Simulation summary

At the r²SCAN level, a Zn atom (bonded to 3 O and 1 H; to 4 O without the defect; 1.75 Å from the defect) at interstitial H (charge -1; as H on metal; nearest metals Zn at 1.6 Å, Zn at 1.7 Å, In at 2.6 Å, In at 2.7 Å and In at 3.5 Å) in non-crystalline In–Ga–Zn oxide with [In]:[Ga]:[Zn] = 3:1:1 (remark: such values missed their lab check; a learned potential made the glass; usually not the lowest form at this charge; includes a lasting rearrangement of the glass; the sign means little, as η is near 1) shows a quadrupole coupling C_Q of ⁶⁷Zn of 29.1 MHz and a field-gradient asymmetry η of 0.93.
At the r2SCAN with semicore states level, a Zn atom (bonded to 4 O at 1.93 to 1.98 Å) (the higher in coupling of 2 such) in amorphous In-Zn oxide (In:Zn = 1:3) (defect-free, quenched sample 2) (remark: such values missed their lab check; a learned potential made the glass) shows a quadrupole coupling C_Q of ⁶⁷Zn of 8.8 MHz.
According to HSE06 on r2SCAN geometries, a Zn atom (bonded to 5 O; 2.87 Å from the defect) at an O vacancy holding two H (charge 0; as two H on metals; the missing O was bonded to 2 Ga and 1 Zn; nearest metals Zn at 1.8 Å, Ga at 2.0 Å, Ga at 2.2 Å, In at 3.6 Å and Zn at 3.7 Å) in melt-quenched amorphous InGaZnO₄ (quench rate 270 K/ps) (remark: such values missed their lab check; a learned potential made the glass; includes a lasting rearrangement of the glass) has a quadrupole coupling C_Q of ⁶⁷Zn of 15.4 MHz.
According to r2SCAN with semicore states, a Zn atom (bonded to 4 O at 1.91 to 2.00 Å) in non-crystalline In–Ga–Zn oxide with [In]:[Ga]:[Zn] = 1:1:4 (defect-free, melt-quenched sample 4) (remark: such values missed their lab check; a learned potential made the glass) has a quadrupole coupling C_Q of ⁶⁷Zn of 24.1 MHz.
According to LAK on r2SCAN geometries, a Zn atom (bonded to 5 O at 2.00 to 2.19 Å) in non-crystalline In–Ga–Zn oxide with [In]:[Ga]:[Zn] = 3:1:2 (defect-free, melt-quenched sample 4) (remark: such values missed their lab check; a learned potential made the glass) has a quadrupole coupling C_Q of ⁶⁷Zn of 13.9 MHz.
At the r²SCAN level, a Zn atom (bonded to 4 O; 2.54 Å from the defect) at interstitial H (charge -1; as a hydroxyl; nearest metals Zn at 2.2 Å, Ga at 2.3 Å, Zn at 2.5 Å, Zn at 2.6 Å and Zn at 2.7 Å) in amorphous Ga-Zn oxide (Ga:Zn = 1:5) (remark: such values missed their lab check; a learned potential made the glass; metals trap two of the electrons, and in HSE06 such forms are almost never as stable as charge +1; includes a lasting rearrangement of the glass) shows a quadrupole coupling C_Q of ⁶⁷Zn of -29.4 MHz and a field-gradient asymmetry η of 0.77.
According to LAK on r2SCAN geometries, a Zn atom (bonded to 4 O; 2.91 Å from the defect) at an O vacancy holding two H (charge +2; as one H on metal and a hydroxyl; the missing O was bonded to 2 In and 2 Zn; nearest metals Zn at 2.0 Å, In at 2.1 Å, In at 2.6 Å, Zn at 3.0 Å and Zn at 3.0 Å) in amorphous oxide of In and Zn in the atomic ratio 1:2 (remark: such values missed their lab check; a learned potential made the glass) has a quadrupole coupling C_Q of ⁶⁷Zn of 26.2 MHz.
At the r²SCAN level, a Zn atom (bonded to 4 O; 3.82 Å from the defect) at an O vacancy holding two H (charge +2; as one H on metal and a hydroxyl; the missing O was bonded to 3 In; nearest metals In at 2.0 Å, In at 2.3 Å, In at 2.6 Å, In at 2.9 Å and In at 3.3 Å) in non-crystalline In–Ga–Zn oxide with [In]:[Ga]:[Zn] = 5:1:6 (remark: such values missed their lab check; a learned potential made the glass) shows a quadrupole coupling C_Q of ⁶⁷Zn of 16.5 MHz and a field-gradient asymmetry η of 0.88.